DFT results

When the reaction O-H* + Mo(C6H6)2 → O-Mo(C6H6)(C6H6·H)* at a full inhibitor layer of (dimethylamino)trimethylsilane (bound by SiMe3(NMe2) + H* → SiC3H9* + C2H7N; 2.8 per nm²) on amorphous SiO₂ with 4.1 OH/nm² (A = 1.45 nm², P = 10 Pa) is calculated with transition-state theory on optB88-vdW//r²SCAN+rVV10 (remark: not checked against measurements; a spectator ligand has slipped on or left its metal; a structure isn't fully relaxed; one patch of a glass that a learned potential made; the slab has a lower form; with estimated vibrations), the log10 of the forward turnover frequency in s⁻¹ at 250 °C, neglecting the reverse reaction is -24.9.
When the reaction O-H* + IiPr → O* and (IiPr·H)* (IiPr = 1,3-diisopropylimidazol-2-ylidene) on amorphous Al₂O₃ with 7.2 OH/nm² (A = 2.22 nm², P = 10 Pa) is calculated with transition-state theory on rev-vdW-DF2//r²SCAN+rVV10 (remark: this method missed its lab check on sticking probabilities; no saddle was found; one patch of a glass that a learned potential made; the path is probably at a poor site; the slab has a lower form), the log10 of the forward turnover frequency in s⁻¹ at 250 °C, neglecting the reverse reaction is 4.3.
We ran transition-state theory on r²SCAN+rVV10 on the reaction Ru(dmbd)(CO)3 → Ru(dmbd)(CO)2* + CO* (Ru(dmbd)(CO)3 = tricarbonyl(2,3-dimethylbutadiene)ruthenium) at a full inhibitor layer of acetic acid (bound by AcOH → C2H3O2* + ½ H2; 5.6 per nm²), less one molecule per cell, on bare TiN(100) (1.78 nm² cell, gas at 10 Pa) (remark: not checked against measurements; no saddle was found; the products lie above the transition state; with estimated vibrations) and found that its log10 of the forward turnover frequency in s⁻¹ at 250 °C, neglecting the reverse reaction is -2.9.
When the reaction Mo(CO)6 → Mo(CO)5* + CO* at a full inhibitor layer of trimethoxy(propyl)silane (bound by Si(nPr)(OMe)3 → SiC5H13O2* + CH2O* + ½ H2; 2.0 per nm²) on bare W(110) (1.48 nm² cell, gas at 10 Pa) is calculated with transition-state theory on r²SCAN+rVV10 (remark: not checked against measurements; a higher saddle may lie on the way; the inhibitors move aside, over an unknown barrier; with estimated vibrations), the log10 of the forward turnover frequency in s⁻¹ at 250 °C, neglecting the reverse reaction is 4.2.
We ran transition-state theory on r²SCAN+rVV10 on the reaction aniline → C6H7N(H)* (in which the surface's O-H bond parts, with what it took from the surface in brackets) on amorphous MoO3 with 4.1 OH per nm² (a model of molybdenum's native oxide) (1.46 nm² cell, gas at 10 Pa) (remark: this method missed its lab check on sticking probabilities; an electron probably moves on adsorption; no saddle was found; one patch of a glass that a learned potential made; the adsorbed molecule is an ion) and found that its log10 of the forward turnover frequency in s⁻¹ at 250 °C, neglecting the reverse reaction is 4.4.